[WC] SnCu2S2Te (Imm2, orthorhombic): wavenumber of the lowest-lying optical phonon at the Brillouin zone centre (negative if imaginary) = 49.75 cm-1
[DFT (PBEsol)] ordered YTe0.5S0.5 (R3m, rhombohedral): wavenumber of the lowest-lying optical phonon at the Brillouin zone centre (negative if imaginary) = 127.8 cm-1
[DFT (PBEsol)] Li2ThAs2 (P-3m1): wavenumber of the lowest-lying optical phonon at the Brillouin zone centre (negative if imaginary) = 125.7 cm-1
[DFT (PBEsol)] CrLiK2H6 (P-3m1, trigonal): wavenumber of the lowest-lying optical phonon at the Brillouin zone centre (negative if imaginary) = 73.10 cm-1
[rVV10] C10H7Sb3 (P-1, triclinic), at 3 GPa: wavenumber of the lowest-lying optical phonon at the Brillouin zone centre (negative if imaginary) = 23.82 cm-1
[vdW-DF-cx] Bi2AuZr6 (P-62m, hexagonal): wavenumber of the lowest-lying optical phonon at the Brillouin zone centre (negative if imaginary) = 74.33 cm-1
[MACE-MPA-0 (machine-learned potential)] Sn2Ga3 (R-3m, rhombohedral): wavenumber of the lowest-lying optical phonon at the Brillouin zone centre (negative if imaginary) = 63.94 cm-1
[GFN1-xTB (tight binding)] NbS2, sheet, -1% uniaxial strain in its plane, at right angles to a shortest lattice vector: wavenumber of the lowest-lying optical phonon at the Brillouin zone centre (negative if imaginary) = 126.6 cm-1